Simulation summary

bare amorphous HfO2, reaction MoO2Cl2 → MoO2Cl* + Cl* at a full inhibitor layer of aniline (bound by aniline → C6H6N* + H*; 1.7 per nm²), 1.19 nm² cell, gas at 10 Pa | transition-state theory on optB88-vdW//r2SCAN+rVV10 (remark: not checked against measurements; from a constrained structure, not a true saddle; in the adsorbed product the ligand only bridges to the surface; no saddle was found; one patch of a glass that a learned potential made; the product can fall back, so it assumes a further step that takes 1 s; with estimated vibrations) | log10 of the net rate per site in s⁻¹, ignoring competing reactions (250 °C): -4.1 | log10 of the net rate per site in s⁻¹, ignoring competing reactions (400 °C): -5.7 | log10 of the net rate per site in s⁻¹, ignoring competing reactions (550 °C): -7.1